HSE06 on r2SCAN geometries gives an O atom (bonded to 1 In and 2 Ga; 3.82 Å from the defect) at an O vacancy holding one H (charge -1; as H on metal; the missing O was bonded to 1 Ga and 2 Zn; nearest metals Zn at 1.8 Å, Zn at 2.5 Å, Ga at 2.7 Å, Zn at 3.4 Å and Ga at 3.8 Å) in amorphous InGaZnO4 of low density (5.53 g/cm³) (remark: such values missed their lab check; a learned potential made the glass; metals trap two of the electrons, and in HSE06 such forms are almost never as stable as charge +1) a ¹⁷O QCC (C_Q) of 5.53 MHz.